1. TaV4H4 (space group I4/m): r2SCAN+rVV10 volume 9 Å³ per atom
2. CaPt3Ge (space group P4mm): r2SCAN+rVV10 volume 18 Å³ per atom
3. cubic Laves phase LuAl2 (space group Fd-3m): r²SCAN volume 19 Å³ per atom
4. anti-ThCr2Si2-type La2BiO2: r²SCAN volume 24 Å³ per atom